{"formula": "H-terminated Si(001)-(2×1) except at the reaction site", "case": "reaction SiH3Cl(g) → SiH3* + Cl* (dissociative adsorption) at neighbouring atoms of two dimers in one row (bare Ge and bare Ge), 2.36 nm² slab cell", "xc": "r2SCAN+rVV10", "remark": "this method missed its lab check on barriers", "activation barrier (from the adsorbed state) [eV]": 0.10, "transition-state energy (relative to the separated reactants) [eV]": -0.26, "reverse barrier [eV]": 1.65, "overall barrier (largest rise from any state to a later one) [eV]": 0.10}
{"formula": "a-SiO2 slab with 4.1 surface OH per nm²", "case": "reaction O-H* + MoO2Br2 → O-MoO2Br* + HBr, lateral cell area: 1.45 nm²", "xc": "HSE06-D3(BJ)//r2SCAN+rVV10", "remark": "r2SCAN+rVV10 missed its lab check on barriers; one patch of a glass that a learned potential made; the slab has a lower form", "activation barrier (from the adsorbed state) [eV]": 1.09, "transition-state energy (relative to the separated reactants) [eV]": -0.06}
{"formula": "a-TiO2 slab with 4.1 surface OH per nm²", "case": "reaction C4H9S* → C4H8 + S* + H* at a full inhibitor layer of butanethiol (bound by BuSH + OH* → C4H9S* + H2O; 2.7 per nm²), lateral cell area: 1.46 nm²", "xc": "HSE06-D3(BJ)//r2SCAN+rVV10", "remark": "r2SCAN+rVV10 missed its lab check on layers' densities and losses; one patch of a glass that a learned potential made", "activation barrier [eV]": 2.38}
{"formula": "m-HfO2(-111) (clean)", "case": "reaction MoCl5 → MoCl4* + Cl* (dissociative adsorption), 1.31 nm² slab cell", "xc": "RPBE//r2SCAN+rVV10", "remark": "r2SCAN+rVV10 missed its lab check on barriers", "activation barrier (from the adsorbed state) [eV]": 0.25, "transition-state energy (relative to the separated reactants) [eV]": -1.02, "reverse barrier [eV]": 0.22}
{"formula": "bare TiN(100)", "case": "reaction Mo(cht)(CO)3 → C10H7MoO3* + H* (by C-H scission, on the surface's metal atoms; Mo(cht)(CO)3 = tricarbonyl(cycloheptatriene)molybdenum), 1.16 nm² cell", "xc": "r2SCAN+rVV10", "remark": "this method missed its lab check on barriers; the adsorbed molecule has a nearly broken bond", "activation barrier (from the adsorbed state) [eV]": 1.60}
{"formula": "clean Si(001)-2×1", "case": "reaction PH3(g) → PH2* + H* (dissociative adsorption) at the two atoms of one dimer (bare Si and bare Si), 2.36 nm² cell", "xc": "HSE06-D3(BJ)//r2SCAN+rVV10", "remark": "r2SCAN+rVV10 missed its lab check on barriers", "activation barrier (from the adsorbed state) [eV]": 0.79, "transition-state energy (relative to the separated reactants) [eV]": -0.63, "reverse barrier [eV]": 1.79}
{"formula": "bare Ru(0001) surface", "case": "etch step CH3Cl(g) → CH3 (on 3 Ru) + Cl (on 3 Ru) (CH3Cl breaking its C-Cl bond), lateral cell area of 1.01 nm²", "xc": "rev-vdW-DF2//r2SCAN+rVV10", "remark": "not checked against measurements", "activation barrier (from the adsorbed state) [eV]": 0.64, "transition-state energy (relative to the separated reactants) [eV]": 0.00, "reverse barrier [eV]": 2.52, "overall barrier (largest rise from any state to a later one) [eV]": 0.64}
{"formula": "amorphous Si3N4 with 4.3 NH2 and 4.3 NH per 100 Å² of surface", "case": "reaction PH3 → PH2* + H* (with the H going to the surface's N, opening one of the surface's Si-N bonds), lateral cell area: 1.16 nm²", "xc": "rev-vdW-DF2//r2SCAN+rVV10", "remark": "r2SCAN+rVV10 missed its lab check on barriers; an unconfirmed saddle; its edge-sharing tetrahedra may be unusually reactive; one patch of a glass that a learned potential made; the saddle may be that of another motion; the slab has a lower form", "activation barrier (from the adsorbed state) [eV]": 1.03, "transition-state energy (relative to the separated reactants) [eV]": 0.72}